| formula | symmetry | system | theory | remark | result | expt. |
|---|---|---|---|---|---|---|
| ScInGaCrO6 | R3, rhombohedral | - | AK13 | doubtful | conduction-band effective mass 2.51 m₀ | - |
| ZrAgCu | P-6m2 | Sc substituting for Zr, 1 in 12 | r2SCAN | - | electronic DOS in a window of about ±0.4 eV centered on the Fermi energy 0.638 states/eV per atom | - |
| BaTi2Nb2O6 | P4/mmm, tetragonal | neutral oxygen self-interstitial, 33-atom simulation cell | r2SCAN | - | greatest distance moved by any host atom 0.174 Å | - |
| SrCo2Ga2 | P4/nmm, tetragonal | (100) surface plane, 8.3 Å thick | r2SCAN | doubtful: it includes the strain energy of another functional's geometry | E_surf 1.0 J/m2 | - |
| chalcopyrite silver gallium diselenide | - | tellurium on the selenium site, substituted fraction x = 1/16 | r²SCAN0 | - | theoretical width of the largest electronic gap close to E_F 2.238 eV; theoretical energy gap between occupied and unoccupied states 2.238 eV | undoped AgGaSe2 (I-42d): band gap = 1.83 eV |
| WPt6Zn | P4/mmm, tetragonal | neutral helium interstitial, 32-atom simulation cell | HSE06 | - | electronic DOS in a window of about ±0.4 eV centered on the Fermi energy 0.352 states/eV per atom | - |
| Cr3Si-type trimolybdenum silicide | - | palladium on the silicon site, substituted fraction x = 1/8 | HSE06 | - | electronic DOS in a window of about ±0.4 eV centered on the Fermi energy 0.382 states/eV per atom | - |
| BaSrSi | Pnma, orthorhombic | (100) surface plane, 4.2 Å thick | PBEsol | - | electron affinity 2.0 eV | - |